When Dy2CdGe2 in P4/mbm is calculated with DFT (r2SCAN), the position of the reflectivity dip is 690 nm and the R at the reflectance dip is 44 %.

When tetragonal SrRuAs2 in P4/nmm is calculated with DFT (r2SCAN), the position of the reflectivity dip is 430 nm and the R at the reflectance dip is 36 %.

When cubic NdB6 in Pm-3m is calculated with DFT (r2SCAN), the position of the reflectivity dip is 600 nm and the R at the reflectance dip is 4 %.

We ran DFT (r2SCAN) on monoclinic Ba6O5F in C2/m and found that its position of the reflectivity dip is 680 nm and its R at the reflectance dip is 0.0 %.

When orthorhombic Cu2IrS4 in Imma is calculated with DFT (r2SCAN), the position of the reflectivity dip is 610 nm and the R at the reflectance dip is 29 %.

We ran DFT (r2SCAN) on η-Ti4Ni2N and found that its position of the reflectivity dip is 560 nm and its R at the reflectance dip is 46 %.

We ran DFT (r2SCAN) on Mg6PtAu in R-3m and found that its position of the reflectivity dip is 700 nm and its R at the reflectance dip is 47 %.

We ran DFT (r2SCAN) on tetragonal HoCu4Al8 in I4/mmm and found that its position of the reflectivity dip is 650 nm and its R at the reflectance dip is 63 %.

When hexagonal Y3Pd3Ag2 in P63/mcm is calculated with DFT (r2SCAN), the position of the reflectivity dip is 460 nm and the R at the reflectance dip is 31 %.

We ran DFT (r2SCAN) on tetragonal ScRhSn4 in I4/mcm and found that its position of the reflectivity dip is 400 nm and its R at the reflectance dip is 50 %.

When monoclinic BaPd2As2 in P21/m is calculated with DFT (r2SCAN), the position of the reflectivity dip is 450 nm and the R at the reflectance dip is 23 %.

We ran DFT (r2SCAN) on Sr2Pt6GaGe in C2/m and found that its position of the reflectivity dip is 550 nm and its R at the reflectance dip is 49 %.